Computed values

an M-phase (P21/c) HfO₂ (1̄01) film with 8 layers of metal ions and vacuum on both sides (with 1 × (3 O → 2 N) substitution on each surface per 35 Å² cell) was studied in r²SCAN+rVV10 (remark: not checked against measurements), where its percentage change from bulk in the separation of cation layers 1 and 2 (labelled from the surface inwards, mean of upper and lower faces) equals -19.2 %, its percentage change from bulk in the separation of cation layers 2 and 3 (labelled from the surface inwards, mean of upper and lower faces) equals -2.7 %, its percentage change from bulk in the separation of cation layers 3 and 4 (labelled from the surface inwards, mean of upper and lower faces) equals 4.4 % and its percentage change from bulk in the separation of cation layers 4 and 5 (labelled from the surface inwards, mean of upper and lower faces) equals -0.3 %.

the gas-phase dissociative electron attachment e⁻ + HfCp2(NH2) → HfCp2⁻ + NH2 was studied in PBE0-D3(BJ)//ωB97X-D3(BJ) (remark: not checked against measurements), where its 0 K thermochemical threshold energy equals 4.13 eV.

Interstitial H in θ-Al2O3 [C2/m] (charge 0, spin 1/2, about Cs symmetry, nucleus: Al with 6 O at 1.83 to 2.01 Å, 4.29 Å from the atom with the most spin) was studied in HSE06 (remark: this charge is never the stable one; the isotropic part lacks core polarization), where its ²⁷Al principal hyperfine constant A_ii (smallest in magnitude) equals 17.0 MHz, its intermediate-magnitude principal value of the ²⁷Al hyperfine tensor equals 17.0 MHz and its largest-magnitude principal component of A(²⁷Al) equals 21.3 MHz.

A Ga atom (bonded to 4 O; 3.11 Å from the defect) at an O vacancy (charge 0; the missing O was bonded to 2 In and 1 Zn; nearest metals In at 1.8 Å, Zn at 2.1 Å, In at 2.5 Å, Ga at 3.1 Å and Ga at 3.6 Å) in low-density amorphous InGaZnO₄ (5.24 g/cm³) was studied in HSE06 on r²SCAN geometries (remark: such values missed their lab check; a learned potential made the glass), where its nuclear quadrupole coupling constant C_Q of ⁷¹Ga equals 16.4 MHz.

Within r²SCAN-D4//ωB97X-D3(BJ), the PbOCl⁺ (rearranged) + Cl + 2e⁻ channel in the electron ionization of gas-phase PbOCl₂ (remark: not checked against measurements) is found to have a 0 K thermochemical threshold energy of 10.19 eV.

the gas-phase dissociative ionization e⁻ + ZrCl(OMe)3 → ZrCl(OMe)2⁺ + OCH3 + 2 e⁻ was studied in PBE0-D3(BJ)//ωB97X-D3(BJ) (remark: not checked against measurements), where its 0 K thermochemical threshold energy equals 11.15 eV.

Within r²SCAN+rVV10, the reaction Ru(cymene)(chd) → C16H21Ru* + H* (by C-H scission; Ru(cymene)(chd) = (1,3-cyclohexadiene)(p-cymene)ruthenium) at a full inhibitor layer of acetic acid (bound by AcOH → C2H3O2* + ½ H2; 7.6 per nm²), less one molecule per cell, on bare ruthenium(0001) (1.57 nm² supercell) is found to have a Bader charge of the reacting C atom at the transition state of -0.13 e and a Bader charge of the reacting H atom at the transition state of 0.02 e.

The reaction CCTBA → Co2(CO)5(C6H10)* + CO (CCTBA = dicobalt hexacarbonyl tert-butylacetylene) on a-SiO₂ (4.1 OH/nm²) (1.45 nm² supercell) was studied in HSE06-D3(BJ)//r²SCAN+rVV10 (remark: r2SCAN+rVV10 missed its lab check on barriers; a lower path may exist; its electronic state is in doubt; one patch of a glass that a learned potential made; the saddle may be that of another motion; the slab has a lower form), where its activation barrier from the adsorbed state equals 1.60 eV and its apparent barrier (transition state vs. separated reactants) equals 0.44 eV.